{"compound": "SrCaBi6", "space_group": "Cmmm", "system": "Cmmm order", "method": "DFT-PBEsol", "mass per unit volume [g/cm3]": 9.445, "mean nearest-neighbor separation [Å]": 3.448, "lattice constant a [Å]": 6.968, "b [Å]": 20.80, "lattice constant c [Å]": 10.05}
{"compound": "TiTaGe", "space_group": "I4/mmm", "method": "DFT (r2SCAN)", "mass per unit volume [g/cm3]": 9.775, "mean nearest-neighbor separation [Å]": 2.638, "lattice constant a [Å]": 3.799, "lattice constant c [Å]": 14.19, "average distance from the Ti site to its 5 nearest neighbors [Å]": 2.699}
{"compound": "ReMn2Ga", "space_group": "Fm-3m", "method": "DFT (r2SCAN)", "mass per unit volume [g/cm3]": 12.43, "mean nearest-neighbor separation [Å]": 2.513, "lattice constant a [Å]": 5.804, "average distance from the Re site to its 8 nearest neighbors [Å]": 2.513}
{"compound": "Co4PtNi", "space_group": "P-6m2", "method": "DFT-PBEsol", "mass per unit volume [g/cm3]": 11.85, "mean nearest-neighbor separation [Å]": 2.433, "lattice constant a [Å]": 2.561, "lattice constant c [Å]": 12.07, "average distance from the Pt site to its 12 nearest neighbors [Å]": 2.605}